First-principles data

Formula, Case, Method, Remark, Result
Ge-N bond breaking by aqueous HF etchant on surface-oxidized Ge nitride (surface cluster model Ge(OH)3-NH2), "3 added explicit waters, c(etchant) = 1 mol/L, along the associative path", ωB97M-V/C-PCM//B3LYP-D4, this method missed its lab check; a structure keeps a stray imaginary mode, "ΔG_TS2 relative to the free reactants (Ge-N breaking, T = 25 °C) -10.1 kJ mol⁻¹"
the aqueous cleavage of the Si-N bond of Si(NH2)F2-NHSiH3 (a cluster model of silicon nitride) by acid hydrolysis with H3O⁺, "3 further explicit waters, etchant at 1 mol/L, associative path", r²SCAN-D4/SMD//B3LYP-D4, "this method missed its lab check; in ωB97M-V/SMD it lies below a neighboring minimum, so is no barrier from that side", free energy of the hydrogen-transfer transition state TS2 with respect to the isolated reactants at 25 °C -20.4 kJ mol⁻¹
"Si(OSiH3)2(OH)-OSiH3 + 2 HF reaction (aqueous, Si-O cleavage, SiO2 cluster model)", "1 M pre-complexed etchant, +3 explicit H2O, associative route", ωB97M-V/SMD//B3LYP-D4, "this method missed its lab check; in ωB97M-V/SMD it lies below a neighboring minimum, so is no barrier from that side", free energy of the hydrogen-transfer transition state TS2 with respect to the isolated reactants at 25 °C 50.0 kJ mol⁻¹; free energy at 25 °C of the third activated complex (cleavage of the Si-O bond) with the separated reactants taken as zero 44.8 kJ mol⁻¹
the aqueous cleavage of the Si-N bond of Si(OH)2-NH in the ring Si(OH)2NH(SiH2NH) (a cluster model of silicon nitride) by water, "3 further explicit waters, in pure water, associative path", ωB97M-V/SMD//B3LYP-D4, "this method missed its lab check; in ωB97M-V/SMD it lies below a neighboring minimum, so is no barrier from that side", "relative Gibbs energy of TS2 at 25 °C (Si-N cleavage and 3 H transfers, separated reactants set to zero) 31.4 kJ mol⁻¹"
Si-Ge bond oxidation in SiGe (modeled as a Si(OH)3-GeH3 cluster) by peracetic acid (PAA) in aqueous solution, "3 extra explicit H2O, [etchant] = 1 M, multistep oxidation pathway", ωB97M-V/SMD//B3LYP-D4, "this method missed its lab check; in ωB97M-V/SMD it lies below a neighboring minimum, so is no barrier from that side", free energy of the hydrogen-transfer transition state TS2 with respect to the isolated reactants at 25 °C 58.1 kJ mol⁻¹
Si-O bond-breaking step in wet etching of Hf silicate by aqueous OH⁻ (cluster model Si(OH)3-OHf(OH)3), "3 added explicit waters, c(etchant) = 1 mol/L, along the associative path", PBE0-D3(BJ)/SMD//B3LYP-D4, "this method missed its lab check; in ωB97M-V/SMD it lies below a neighboring minimum, so is no barrier from that side; includes the metal's uptake of water; the metal may hold too few waters; forms with a further bridge, which can be much lower, were left out", free energy of the hydrogen-transfer transition state TS2 with respect to the isolated reactants at 25 °C -2.5 kJ mol⁻¹
"Si–Si bond-breaking reaction between OH⁻ and SiH2(OH)-Si(GeH3)3, a cluster model for SiGe, in water", "3 added explicit waters, c(etchant) = 1 mol/L, along the associative path", PBE0-D3(BJ)/SMD//B3LYP-D4, "this method missed its lab check; in ωB97M-V/SMD it lies below a neighboring minimum, so is no barrier from that side", G(TS2) − G(separated reactants) for the Si–Si bond-breaking step at 25 °C 16.2 kJ mol⁻¹
the aqueous cleavage of the Si-N bond of Si(NH2)2(OH)-NH2 (a cluster model of silicon nitride) by water (helped by H3PO4), "3 further explicit waters, etchant at 1 mol/L, associative path", r²SCAN-D4/SMD//B3LYP-D4, "this method missed its lab check; in ωB97M-V/SMD it lies below a neighboring minimum, so is no barrier from that side", "relative Gibbs energy of TS2 (2 H transfers, 25 °C, separated reactants = 0) -31.9 kJ mol⁻¹"
H3O⁺-assisted hydrolysis of Si(OSiH3)(CH3)2–OSiH3 (a cluster mimicking low-k organosilica) at the Si–O bond in water, "3 added explicit waters, c(etchant) = 1 mol/L, along the associative path", ωB97M-V/SMD//B3LYP-D4, "this method missed its lab check; in ωB97M-V/SMD it lies below a neighboring minimum, so is no barrier from that side; probably too high, as the hydronium must stay beside the bond", "ΔG_TS2 relative to the free reactants (Si-O breaking, T = 25 °C) 79.7 kJ mol⁻¹"
the aqueous cleavage of the Si-O bond of Si(OSiH3)2(CH3)-OSiH3 (a cluster model of a low-k organosilicate) by H2F3⁻, "3 further explicit waters, etchant at 1 mol/L, associative path", ωB97M-V/C-PCM//B3LYP-D4, "this method missed its lab check; in ωB97M-V/SMD it lies below a neighboring minimum, so is no barrier from that side", "relative Gibbs energy of TS2 at 25 °C (Si-O cleavage and 2 H transfers, separated reactants set to zero) 68.2 kJ mol⁻¹"
the aqueous cleavage of the Si-O bond of Si(OH)2-O in the ring Si(OH)2O(Si(OH)2O)3 (a cluster model of SiO2) by HF with H3O⁺, "3 further explicit waters, etchant at 1 mol/L, its parts already together, associative path", LC-ωPBE-D3(BJ)/SMD//B3LYP-D4, "this method missed its lab check; in ωB97M-V/SMD it lies below a neighboring minimum, so is no barrier from that side", "free energy of the hydrogen-transfer transition state TS2 with respect to the isolated reactants at 25 °C 29.2 kJ mol⁻¹; ΔG(TS4) vs. separated reactants (Si–O cleavage, 25 °C) 36.0 kJ mol⁻¹"
"aqueous SiH3-GeH3 + F⁻ reaction (Si–Ge cleavage, SiGe cluster model)", "3 added explicit waters, c(etchant) = 1 mol/L, along the associative path", DLPNO-CCSD(T)/CBS//B3LYP-D4 plus ωB97M-V/SMD solvation, "this method missed its lab check; no saddle was found, so a constrained structure stands in for it; in ωB97M-V/SMD it lies below a neighboring minimum, so is no barrier from that side", "ΔG_TS2 relative to the free reactants (Si-Ge breaking, T = 25 °C) 59.7 kJ mol⁻¹"
"aqueous-phase reaction SiH2(OH)-Si(SiH3)2GeH3 + F⁻ (Si–Si cleavage, SiGe cluster model)", "3 added explicit waters, c(etchant) = 1 mol/L, along the associative path", LC-ωPBE-D3(BJ)/SMD//B3LYP-D4, "this method missed its lab check; in ωB97M-V/SMD it lies below a neighboring minimum, so is no barrier from that side; the vibrations don't confirm a saddle", G(TS2) − G(separated reactants) for the Si–Si bond-breaking step at 25 °C 46.8 kJ mol⁻¹
the aqueous cleavage of the Si-N bond of Si(NH2)2-NH in the ring Si(NH2)2NH(SiH2NH)3 (a cluster model of silicon nitride) by HF, "3 further explicit waters, etchant at 1 mol/L, associative path", ωB97M-V/SMD//B3LYP-D4, "this method missed its lab check; in ωB97M-V/SMD it lies below a neighboring minimum, so is no barrier from that side", "relative Gibbs energy of TS2 (2 H transfers, 25 °C, separated reactants = 0) 9.1 kJ mol⁻¹; ΔG(TS4) vs. separated reactants (Si–N cleavage, 25 °C) 3.4 kJ mol⁻¹"
Si–N bond scission by aqueous HF/H3PO4 in the SiN_x model cluster Si(OH)3-NHSiH3, "1 M pre-complexed etchant, +3 explicit H2O, associative route", LC-ωPBE-D3(BJ)/SMD//B3LYP-D4, "this method missed its lab check; in ωB97M-V/SMD it lies below a neighboring minimum, so is no barrier from that side", "ΔG_TS2 relative to the free reactants (Si-N breaking, T = 25 °C) -1.3 kJ mol⁻¹"
the aqueous cleavage of the Si-O bond of Si(OSi(OH)3)(OH)2-OSi(OH)3 (a cluster model of SiO2) by HF with H3O⁺, "3 further explicit waters, etchant at 1 mol/L, its parts already together, associative path", ωB97M-V/C-PCM//B3LYP-D4, "this method missed its lab check; in ωB97M-V/SMD it lies below a neighboring minimum, so is no barrier from that side", "free energy of the hydrogen-transfer transition state TS2 with respect to the isolated reactants at 25 °C 41.3 kJ mol⁻¹; G(TS3, H transfer) − G(isolated reactants) at 25 °C 39.1 kJ mol⁻¹"
HF-promoted aqueous hydrolysis of the Si–H bond in a Si(SiH3)3-H cluster representing silicon, "3 added explicit waters, c(etchant) = 1 mol/L, along the associative path", ωB97M-V/SMD//B3LYP-D4, "this method missed its lab check; in ωB97M-V/SMD it lies below a neighboring minimum, so is no barrier from that side", "relative Gibbs energy of TS2 (Si-H cleavage and H transfer, 25 °C, separated reactants = 0) 127.2 kJ mol⁻¹"
"SiF3–CH3 + F⁻(aq) (Si–C cleavage, low-k OSG cluster model)", "no further explicit waters, etchant at 1 mol/L, associative path", r²SCAN-D4/SMD//B3LYP-D4, "this method missed its lab check; no saddle was found, so a constrained structure stands in for it; with so few waters the separated reactants lie too high, so the etchant seems too reactive", "Gibbs energy of the second transition state relative to the separated reactants (Si-C breaks, 25 °C) 153.9 kJ/mol"
aqueous cleavage of the Si-N bond of Si(NH2)2F-NHSiH3 (a cluster model of silicon nitride) by H2O2 (keeping its O-O bond), "3 added explicit waters, c(etchant) = 1 mol/L, along the associative path", ωB97M-V/C-PCM//B3LYP-D4, "this method missed its lab check; in ωB97M-V/SMD it lies below a neighboring minimum, so is no barrier from that side; a structure keeps a stray imaginary mode", free energy of the hydrogen-transfer transition state TS2 with respect to the isolated reactants at 25 °C 58.0 kJ mol⁻¹
"silicon–nitrogen bond rupture in a cluster model of polysilazane or hydrogen-rich nitride, SiH(NH2)2-NHSiH3, through acid hydrolysis with the H3O⁺ ion in aqueous media", "3 added explicit waters, c(etchant) = 1 mol/L, along the associative path", LC-ωPBE-D3(BJ)/SMD//B3LYP-D4, "this method missed its lab check; in ωB97M-V/SMD it lies below a neighboring minimum, so is no barrier from that side", free energy of the hydrogen-transfer transition state TS2 with respect to the isolated reactants at 25 °C -22.4 kJ mol⁻¹; Gibbs free energy of TS3 (2 H transfers) relative to the separated reactants at 25 °C -14.8 kJ mol⁻¹
reaction of the SiO2 model cluster Si(OH)3-OSiH3 with HF2⁻ and NH4⁺ in water that breaks the Si–O bond, "1 M pre-complexed etchant, +3 explicit H2O, associative route", LC-ωPBE-D3(BJ)/SMD//B3LYP-D4, "this method missed its lab check; in ωB97M-V/SMD it lies below a neighboring minimum, so is no barrier from that side", free energy of the hydrogen-transfer transition state TS2 with respect to the isolated reactants at 25 °C 36.1 kJ mol⁻¹
"aqueous Si(SiH3)2(OH)-GeH3 + F⁻ reaction (Si–Ge cleavage, SiGe cluster model)", "3 added explicit waters, c(etchant) = 1 mol/L, along the associative path", ωB97M-V/SMD//B3LYP-D4, "this method missed its lab check; no saddle was found, so a constrained structure stands in for it", "ΔG_TS2 relative to the free reactants (Si-Ge breaking, T = 25 °C) 54.9 kJ mol⁻¹"
Ge–S bond oxidation in GeH2(OH)-SGeH3 (GeS2 cluster model) by aqueous Br2, "3 extra explicit H2O, [etchant] = 1 M, multistep oxidation pathway", PBE0-D3(BJ)/SMD//B3LYP-D4, this method missed its lab check; the vibrations don't confirm a saddle, "Gibbs energy of the second transition state relative to the separated reactants (Ge-O forms and Ge-S breaks, 25 °C) 5.6 kJ/mol"
aqueous cleavage of the Si-O bond of Si(OH)3-OAl(OH)3⁻ (a cluster model of a silicate of Al) by HF with H3O⁺, "1 M pre-complexed etchant, +3 explicit H2O, associative route", ωB97M-V/SMD//B3LYP-D4, "this method missed its lab check; in ωB97M-V/SMD it lies below a neighboring minimum, so is no barrier from that side; includes the metal's uptake of water; the metal may hold too few waters; forms with a further bridge, which can be much lower, were left out", "relative Gibbs energy of TS2 (2 H transfers, 25 °C, separated reactants = 0) -5.5 kJ mol⁻¹; TS4 Gibbs energy ΔG referenced to the separate reactants at 25 °C (transfer of hydrogen) -6.9 kJ mol⁻¹"